Computed values

Within transition-state theory on r²SCAN+rVV10, the reaction Ru(acac)3 → C15H20O6Ru* + H* (by C-H scission; Ru(acac)3 = tris(acetylacetonato)ruthenium) at a full inhibitor layer of acetic acid (bound by AcOH → C2H3O2* + ½ H2; 7.6 per nm²) on Ru (0001), bare (1.57 nm² cell, gas at 10 Pa) (remark: not checked against measurements; a higher saddle may lie on the way; the inhibitors move aside, over an unknown barrier; with estimated vibrations) is found to have an Arrhenius activation energy E_a with the adsorbed state as initial state, T = 250 °C of 2.58 eV, a log10(A / s⁻¹) for the reaction from the adsorbed state at 250 °C of 9.0, a log10 k_fwd (k_fwd in s⁻¹, adsorbed reactant) at 250 °C of -15.9 and a log10 of the reactive sticking probability at 250 °C of -30.6. The reaction O-H* + Hf(NMe2)4 → O-Hf(NMe2)3* + HNMe2 (Hf(NMe2)4 = tetrakis(dimethylamido)hafnium) at a full inhibitor layer of HCOOH (bound by HCOOH + OH* → CHO2* + H2O; 6.7 per nm²), less one molecule per cell, on amorphous HfO2 with 6.7 OH per nm² (1.19 nm² cell, gas at 10 Pa) was studied in transition-state theory on rev-vdW-DF2//r²SCAN+rVV10 (remark: not checked against measurements; a lower path may exist; an unconfirmed saddle; one patch of a glass that a learned potential made; other bonds change too; the inhibitors move aside, over an unknown barrier; with estimated vibrations), where its Arrhenius activation energy E_a with the adsorbed state as initial state, T = 250 °C equals 0.25 eV, its log10 k_fwd (k_fwd in s⁻¹, adsorbed reactant) at 250 °C equals 10.7, its log10(k_rev/s⁻¹) at 250 °C equals 12.3 and its log10 of the reactive sticking probability at 250 °C equals -4.2. Within transition-state theory on ωB97M-V//r²SCAN+rVV10, the reaction N-H* + Hf(MeCp)2Me(OMe) → N-Hf(MeCp)2Me* + MeOH (Hf(MeCp)2Me(OMe) = methoxo(methyl)bis(methylcyclopentadienyl)hafnium) on NH2-covered SiO2(101) in the α-cristobalite phase with an areal density of 4.9 NH2/nm² (1.63 nm² cell, gas at 10 Pa) (remark: r2SCAN+rVV10 missed its lab check on sticking probabilities; the slab has a lower form; the surface is metastable, as it has a lower form) is found to have an Arrhenius activation energy E_a with the adsorbed state as initial state, T = 250 °C of 1.19 eV, a log10 k_fwd (k_fwd in s⁻¹, adsorbed reactant) at 250 °C of -1.5, a log10(k_rev/s⁻¹) at 250 °C of 12.3 and a log10 of the reactive sticking probability at 250 °C of -11.0. Within transition-state theory on r²SCAN+rVV10, the reaction [C6H6N]* + Ta(NMe2)5 → NMe2* + [C6H6N]Ta(NMe2)4 (Ta(NMe2)5 = pentakis(dimethylamido)tantalum) at a full inhibitor layer of aniline (bound by aniline → C6H6N* + ½ H2; 5.4 per nm²), less one molecule per cell, on bare Cu(111) (1.48 nm² cell, gas at 10 Pa) (remark: not checked against measurements; a surface atom is drawn up, over an unknown barrier; an inhibitor lifts off the surface, over an unknown barrier; from a constrained structure, not a true saddle; the products lie above the transition state; with estimated vibrations) is found to have an Arrhenius activation energy E_a with the adsorbed state as initial state, T = 250 °C of 1.97 eV, a log10(A / s⁻¹) for the reaction from the adsorbed state at 250 °C of 14.1, a log10 k_fwd (k_fwd in s⁻¹, adsorbed reactant) at 250 °C of -4.9 and a log10 of the reactive sticking probability at 250 °C of -21.7.